DFT results

crystal & space group & case & method & remark & result \\
\hline
orthorhombic Zr$_{3}$InB$_{4}$ & Pmmm & - & LDA & - & N(E) within ~0.2 eV of E$_{F}$ 0.333 states/eV per atom \\
cubic SrSnBr$_{6}$ & Fm-3m & - & SevenNet-0 (machine-learned potential) & - & atomic volume 48 A^3/atom \\
orthorhombic WRuCoNi & Pmmm & +1% biaxial strain in the (001) plane & WC & - & calculated energy gap 0.0 eV \\
trigonal Pt$_{2}$Ga$_{2}$Al & P-3m1 & - & PBEsol & - & formation energy per atom -0.7 eV atom⁻¹ \\
tetragonal YBiO$_{4}$ & I4$_{1}$/amd & - & PBEsol & - & formation energy per atom -1.9 eV atom⁻¹ \\
hexagonal BaMgOPo & P6$_{3}$mc & - & PBEsol+U & - & CBM effective mass 0.17 m_e \\
rhombohedral Sc$_{2}$In$_{2}$Y$_{3}$N$_{7}$ & R3m & - & r2SCAN & - & lowest zone-center optical phonon frequency (negative if imaginary) 61.20 cm^-1; isotropic average of the lattice thermal conductivity tensor at 300 K 8.277 W m-1 K-1; lattice thermal conductivity perpendicular to the c axis at 300 K 9.305 W m-1 K-1; average κ$_{L}$ at 300 K (isotopically pure) 8.281 W m-1 K-1 \\
rhombohedral Sn$_{7}$Si & R3m & +0.75% biaxial strain in the (11-20) plane & PBEsol & without LO-TO splitting & highest phonon wavenumber at q = 0 (without LO–TO splitting) 307 cm^-1 \\
ZrScRh10 & C2/m & - & LDA (VWN) & - & N(E) within ~0.4 eV of E$_{F}$ 1.155 states/eV per atom \\
tetragonal Ti$_{4}$WNi$_{3}$ & P4/mmm & - & SevenNet-l3i5 (machine-learned potential) & doubtful: it relaxed to a cell whose proportions differ from the given one's by over 8% & bulk modulus K 169 GPa \\
orthorhombic B$_{2}$PAs & Pmc2$_{1}$ & +1.2% biaxial strain in the (001) plane & rSCAN & - & energy difference ΔE with respect to the unstrained lattice 4.754 meV/atom; average in-plane normal stress (+ tensile, − compressive) 5.018 GPa \\
rhombohedral Y$_{6}$BiO$_{12}$ & R-3 & -4.5% biaxial strain in the (11-20) plane & r2SCAN & - & c 8.921 Å; ρ$_{calc}$ 6.155 g/cm^3; avg. NN distance r$_{NN}$ 2.160 Å; smallest first-neighbour distance of oxygen 2.040 Å; maximum distance from O to its first-shell neighbors 2.354 Å; strain along the (11-20) plane normal 4.385 % \\
B2 NiAl & Pm-3m & +2.25% shear strain between [001] and [110] & HSEsol & - & lowest zone-center optical phonon frequency (negative if imaginary) 285.6 cm^-1 \\
SbNS & P21/c & - & CAM-B3LYP & - & calculated energy gap 4.4 eV \\
tetragonal Ca$_{2}$CoPtN & P4/mmm & - & optB88-vdW & - & atomic volume 17 A^3/atom \\
tetragonal KNa$_{2}$CuO$_{2}$ & I4/mmm & - & GAM & - & calculated energy gap 1.4 eV \\